First-principles data

Formula & Space group & Case & Theory & Remark & Result \\
\hline
RuTi & Pm-3m & Ge migration by the vacancy mechanism, on Ru's site, paired with a vacancy of Ru & RPBE on r2SCAN geometries & not checked against measurements; an upper bound; activation energies built on it missed their lab check & barrier to long-range 3D migration 3.99 eV; highest transition-state energy among the impurity hops, referenced to the ground-state impurity–vacancy complex 2.90 eV \\
beta-silicon nitride & #176 & Sn$_\text{Si}$ center, charge state -2, Sn relaxed off-center, resembling an interstitial–vacancy pair & PBEsol (partly with r2SCAN force constants) + T-matrix & not checked against measurements; the defect's scattering is probably a little low; a charged defect's resonance can depend on the cell's size; this method makes the pure crystal's conductivity far too high & minimum resonant phonon-scattering frequency, sharp or broad, from the phase shifts δ(ω) 3.0 THz \\
bare α-Al$_2$O$_3$(1$\bar{1}$02) slab & - & ordered monolayer of the amine C6H7N (R-NH2 → RNH2*, R = phenyl) & r2SCAN+rVV10 on rev-vdW-DF2 geometries & not checked against measurements; a small difference, which magnifies errors & ΔE per added molecule (2.74 → 4.11 molecules/nm², ΔE < 0 favorable) -1.9 eV \\
Ga–O bond-breaking reaction of Ga(OH)$_2$(H$_2$O)-OGa(OH)$_2$(H$_2$O) (Ga$_2$O$_3$ cluster model) in water with NH$_2$OH as the O-nucleophile & - & 3 additional explicit H₂O, etchant at 1 mol L⁻¹, path starting with binding of the new group at the metal center & r2SCAN-D4/SMD//B3LYP-D4 & this method missed its lab check; the change with temperature is unreliable; the metal has fewer neighbors than in many solids, so may react far more easily than its film; the metal may hold too few waters; ωB97M-V's barriers on metals are below measured ones; forms with a further bridge, which can be much lower, were left out & log₁₀(k$_{TST}$/s⁻¹) per bond (80 °C, [etchant] = 1 M) 8.9 \\
single niobium adatom at a close-packed step of Pt(100) & - & - & transition-state theory on PBEsol with r2SCAN+rVV10's prefactor & the same calculation in r2SCAN+rVV10 missed its lab check on barriers; the adatom is metastable, as it's lower once it enters or rearranges the surface & Γ$_{edge}$ per path for hops along the step foot at 25 °C 6.2e-06 s⁻¹; Γ$_{edge}$ per path for hops along the step foot at 100 °C 0.025 s⁻¹; Γ$_{edge}$ per path for hops along the step foot at 250 °C 310 s⁻¹; Γ$_{edge}$ per path for hops along the step foot at 400 °C 57000 s⁻¹ \\
Ni & Fm-3m & P migration by the interstitial mechanism, ferromagnetic & RPBE & not checked against measurements & migration barrier for 3D diffusion without ZPE correction 1.03 eV; migration energy for three-dimensional diffusion including zero-point energy 1.01 eV \\
H$_3$O⁺-mediated Al–O bond hydrolysis in Al(OH)F(H$_2$O)–OAl(OH)$_2$(H$_2$O) (Al$_2$O$_3$ cluster model) in aqueous solution & - & hydrolysis reaction, 3 additional explicit waters, etchant concentration 1 mol/L & r2SCAN-D4/SMD//B3LYP-D4 & this method missed its lab check; includes the metal's uptake of water; the metal may hold too few waters; forms with a further bridge, which can be much lower, were left out & ΔG of the product complex vs. separated reactants (25 °C) -45.3 kJ/mol \\
the reaction C2H6* → 2 CH3* on Al/Cu-terminated η2-CuAl(001) (axes b < c < a) & - & - & RPBE//rev-vdW-DF2 & the reactant is unbound in this method, so this means little & E$_{TS}$ − E$_{IS}$, with the adsorbed reactant as initial state 2.28 eV \\